First-principles data

With PBE, we obtain for PdCoFe2 (P4/mmm) a DOS within ~0.2 eV of EF of 0.692 states/eV per atom, a ⟨vF⟩ of 3.342 10⁵ m/s, a near-EF spin polarization of -56.17 % and a highest spin magnetic moment among all atomic sites of 2.875 μ_B. Calculations on Mo2TiHfSi4 (Pmm2) with r²SCAN+rVV10 yield a DOS within ~0.2 eV of EF of 0.476 states/eV per atom. With TPSS, we obtain for 4H-Cu (P6_3/mmc) a DOS within ~0.2 eV of EF of 0.303 states/eV per atom. Calculations on SnSe2 (P6_3/mmc) with PBEsol yield a DOS within ~0.2 eV of EF of 0.416 states/eV per atom.